Formula & Symmetry & Method & MLIP-predicted lowest ω$_{opt}$(Γ) (< 0 if imaginary) [1/cm] & ML-potential frequency of the top Gamma-point phonon excluding the LO shift [1/cm] & MLIP-predicted frequency of the softest cell-doubling mode (negative for an unstable mode) [1/cm] & Frequency of the most unstable phonon mode with a machine-learned interatomic potential (negative, or 0 if all modes are stable) [1/cm] & Maximum phonon frequency (machine-learning potential) [1/cm] & Mean phonon frequency ⟨ω⟩ (MLIP) [1/cm] \\
\hline
Sc$_2$Ag$_3$Ge$_3$ & Amm2, no. 38 & PET-MAD, harmonic, on a structure that the potential relaxed and DFT didn't & 7 & 255 & 4 & 0 & 255 & 139 \\
Sr$_2$FeAuS$_4$ & Pmm2, no. 25 & PET-OMat, harmonic, on a structure that the potential relaxed and DFT didn't & 14 & 366 & 11 & 0 & 367 & 167 \\
Ta$_5$Ge & P-3c1, no. 165 & PET-MAD, harmonic, on a structure that the potential relaxed and DFT didn't & 78 & 225 & 44 & 0 & 225 & 133 \\
FeTa2Te6 & C2/m & PET-OMat, harmonic, on a structure that the potential relaxed and DFT didn't & 21 & 251 & 7 & 0 & 251 & 117 \\